Calculated properties

Formula & System & Functional & Remark & ¹¹⁵In hyperfine tensor average (A$_{xx}$ + A$_{yy}$ + A$_{zz}$)/3 [MHz] & ¹¹⁵In hyperfine coupling tensor principal component (smallest in magnitude) [MHz] & Middle eigenvalue of the In-115 hyperfine matrix (ordered by magnitude) [MHz] & Principal value of A(¹¹⁵In) with the largest magnitude [MHz] \\
\hline
amorphous InGaZnO4 of low density (5.24 g/cm³) & In atom (neighbours O at 2.01, 2.05 and 2.08 Å; nearest metal In at 3.11 Å; 1.6 Å from the defect) at an O vacancy (charge +1; the missing O was bonded to 3 In and 1 Zn; nearest metals In at 1.6 Å, In at 2.0 Å, In at 2.8 Å, Zn at 2.8 Å and Zn at 3.3 Å) & LAK on r2SCAN geometries & not checked against measurements; a learned potential made the glass; the isotropic part lacks core polarization; this form is never the stable one in HSE06 & 1371 & 1287 & 1292 & 1535 \\